DFT results

Compound  Symmetry  System  Method  Remark  Result
Co2AlSi  Fm-3m  spins alternating (110) planes  r2SCAN  -  atomic volume 10.8 Å3/atom
CeZnGe  P63/mmc  -  HSE06  doubtful  atomic volume 22.6 Å3/atom
LaGa2Si2  P-3m1  with the lattice vectors of LaAl2Si2  BEEF-vdW  -  K_0 72 GPa
CsRbNiI5  Imm2  -  PBEsol  -  largest on-site spin moment 0.580 Bohr magnetons
Hf2Zr4RuSn2  Amm2  -  MACE-MPA-0 (machine-learned potential)  doubtful: it relaxed to a cell whose proportions differ from the given one's by over 8%  lowest Γ-point phonon frequency excluding acoustic modes (imaginary reported as negative) 66.70 cm⁻¹
Ag3TlHfS4  P-43m  -  r2SCAN  -  computed VBM–CBM gap 2.20 eV
Ti4HfSiN2  P-6m2  -  r2SCAN+rVV10  -  formation energy -1.22 eV per atom
MgHgZn2Te4  Amm2  biaxially strained by +2% in the (010) plane, cell otherwise fixed  HSE06  -  computed VBM–CBM gap 1.20 eV